harmonic transition-state theory on RPBE//rev-vdW-DF2 gives the reaction Ru(dmbd)(CO)3* → Ru(CH3C(CH)C(CH2)CH3)(CO)3* + H* on Ru(0001) precovered with 10.1 H per nm² (1.59 nm² cell, dmbd: 2,3-dimethylbutadiene) (remark: a ligand is bound by another atom than usual; the search may have missed a lower arrangement of the layer; may be too fast, as any rise to the separated fragments isn't counted) a decadic logarithm of the forward rate coefficient in s⁻¹ at 200 °C of 7.8, a decadic logarithm of the forward rate coefficient in s⁻¹ at 300 °C of 8.8 and a decadic logarithm of the forward rate coefficient in s⁻¹ at 400 °C of 9.5.